DFT results

Formula, Symmetry, System, Functional, Remark, Result
Pt₂PdRh, "R3̄m, #166", -, DFT (r2SCAN), -, field gradient Vzz (Pd) -0.56 ×10²¹ V/m²; quadrupole coupling size (Pd) 8.88 MHz; highest NQR line (Pd) 2.66 MHz
MgB₇ (011) [Imma] with a SiO₂ (101̄0) [P3₂21] overlayer, -, -, r2SCAN+rVV10, -, work of separation 2.40 J/m²
AlFeMnB₂, "Amm2, #38", -, r2SCAN with spin–orbit coupling, -, "orbital moments (spins along c, Mn) 0.006 μB; orbital moments (spins along c, Fe) 0.024 μB; orbital moments (spins along b, Mn) 0.009 μB; orbital moments (spins along b, Fe) 0.034 μB"
Au₄Ti, "I4/m, #87", -, r2SCAN with spin–orbit coupling, -, "orbital moments (spins along c, Ti) 0.036 μB; orbital moments (spins along a, Ti) 0.056 μB"
Pt₂EuSi₂, "I4/mmm, #139", -, DFT (r2SCAN), -, field gradient Vzz (Pt) -4.42 ×10²¹ V/m²; field gradient's asymmetry (Pt) 0.00
CeH2CP2O6, C2/m, at 600 K, r2SCAN+U, -, frequency below which heat is carried (90%) 480 cm-1
KAsF₆, "R3̄m, #166", S(F), r2SCAN with HSE06 band edges, further charges may be stable, transition level above valence band (+3/+2) 1.87 eV
URb₂Si₄O₁₂, "P1̄, #2", 300 K, DFT (r2SCAN), -, heat capacity weighted anharmonic linewidth percent of frequency 4.2
post-perovskite PtCaO₃, -, electrons in the conduction band, HSE06 with spin–orbit coupling, -, Seebeck coefficient at 900 K (doping 1e+18 per cm³) -817 μV/K; Seebeck coefficient at 900 K (doping 1e+19 per cm³) -619 μV/K; Seebeck coefficient at 900 K (doping 1e+20 per cm³) -421 μV/K; Seebeck coefficient at 900 K (doping 1e+21 per cm³) -228 μV/K
Zn₃Ir₄Ti, "I4/mmm, #139", -, DFT (r2SCAN), -, field gradient Vzz (Ir) -2.48 ×10²¹ V/m²; field gradient's asymmetry (Ir) 0.28
Fddd TiGe2(010) on I-42d SiO2(101), -, -, r2SCAN+rVV10, -, interface dipole -1.17 eV
monolayer PbBi₂Te₄ stacked on monolayer WSi₂N₄, -, -, HSE06 with a spin-orbit shift, -, computed lower sheet's gap 2.730 eV; computed upper sheet's gap 0.449 eV
C₄H₄CdN₁₀, "Pbcn, #60", 300 K, r2SCAN+rVV10, -, frequency below which heat is carried (90%) 137 cm-1
CoMn₃Sc₂, "Cmcm, #63", -, r2SCAN with spin–orbit coupling, -, "orbital moments (spins along a, Sc) -0.002 μB; orbital moments (spins along b, Sc) -0.003 μB"
Sr₅Ge₂N₆, "C2/c, #15", Geᵢ, DD-RSH-CAM, -, transition level below conduction band (0/-1) 0.64 eV
Ta₄FeS₈, "P6₃/mmc, #194", -, DFT (r2SCAN), -, Curie temperature 154 K; mean field temperature 185 K; Curie Weiss temperature 185 K; magnon bandwidth 45 meV
Ge₃As₂Te₆, "R3m, #160", p-type transport, r2SCAN with spin–orbit coupling, "The undoped crystal's own electrons and holes change the coefficient by 10 μV/K or more up to 10²⁰ per cm³ at 300 K, up to 10²⁰ at 600 K and up to 10²⁰ at 900 K, and the second set's often at heavier doping and lower temperature too. Those values hang on the overlap, and on giving electrons and holes the same relaxation time. r2SCAN can close a real gap. HSE06 gives these bands no gap", Seebeck coefficient at 900 K (doping 1e+21 per cm³) 51 μV/K
Bi₂O₂Se (103) [I4/mmm]/NaInSe₂ (101̄4) [R3̄m] heterojunction, -, -, r2SCAN+rVV10 with HSE06 band edges, -, conduction offset (film less substrate) -0.80 eV
CoAuGe2, R-3m, -, r2SCAN with spin–orbit coupling, -, "orbital moments (spins along a, Co) 0.022 μB"
anti-Ruddlesden–Popper Ba₄As₂O, -, electrons in the conduction band, r2SCAN with spin–orbit coupling, "The undoped crystal's own electrons and holes change the coefficient by 10 μV/K or more up to 10¹⁸ per cm³ at 900 K, and the second set's often at heavier doping and lower temperature too. Those values hang on the gap, and on giving electrons and holes the same relaxation time. r2SCAN usually makes a gap too narrow. HSE06 gives these bands a gap of 1.13 eV", highest power factor over relaxation time (900 K) 17 ×10¹⁰ W/(m K² s)
LiMnSO₅H, "P2₁/c, #14", 300 K, r2SCAN+U, -, four phonon percent of heat carrying phonons scattering 10; tunnelling percent of conductivity 14
CuSrBa₂, "Cmcm, #63", -, r2SCAN+rVV10, -, states at the Fermi level per eV per atom of its element (Ba 5d) 1.07; states at the Fermi level per eV per atom of its element (Sr 4d) 0.71; states at the Fermi level per eV per atom of its element (Cu 3d) 0.043
In₄Ag₂PtBa, "R3̄m, #166", -, DFT (r2SCAN), -, field gradient Vzz (Pt) -4.93 ×10²¹ V/m²; field gradient's asymmetry (Pt) 0.00
IrRh₂Fe, "Cmmm, #65", -, r2SCAN with spin–orbit coupling, -, "orbital moments (spins along c, Fe) 0.064 μB; orbital moments (spins along b, Fe) 0.065 μB"
alpha-Ca₃N₂, -, 600 K, DFT (r2SCAN), -, lattice thermal diffusivity 1.7 mm²/s
BaMnIrP2, I-4m2, -, DFT (r2SCAN), -, field gradient Vzz (Mn) 1.63 ×10²¹ V/m²
Co₂La₂Te, "P6₃/mmc, #194", -, r2SCAN with spin–orbit coupling, -, "orbital moments (spins along c, La) -0.006 μB; orbital moments (spins along a, La) -0.011 μB"
Pd₂BaS₄, "P2₁/m, #11", p-type transport, HSE06 with spin–orbit coupling, -, highest power factor over relaxation time (300 K) 13 ×10¹⁰ W/(m K² s); highest power factor over relaxation time (600 K) 26 ×10¹⁰ W/(m K² s); highest power factor over relaxation time (900 K) 32 ×10¹⁰ W/(m K² s)
AuPd₃Y₂Ge₄, "P4̄m2, #115", -, DFT (r2SCAN), -, field gradient Vzz (Au) -4.04 ×10²¹ V/m²; field gradient's asymmetry (Au) 0.00; quadrupole coupling size (Au) 53.4 MHz; highest NQR line (Au) 26.7 MHz
argutite (GeO₂), -, "Sb(Ge), at the defect's most favorable μ limit", r2SCAN with HSE06 band edges, further charges may be stable, formation energy with Fermi level in mid gap -0.05 eV
AuHg₂KCl₈, "P1̄, #2", -, r2SCAN+rVV10, -, quadrupole coupling size (Hg) 529 MHz; highest NQR line (Hg) 265 MHz; field gradient Vzz (Au) -5.85 ×10²¹ V/m²; field gradient's asymmetry (Au) 0.72; quadrupole coupling size (Au) 77.4 MHz; highest NQR line (Au) 42.0 MHz
P3121 BaZnO2(0001) on I41/amd BaCu2O2(100), -, -, r2SCAN+rVV10, -, work of separation 1.10 J/m²; interface dipole 0.37 eV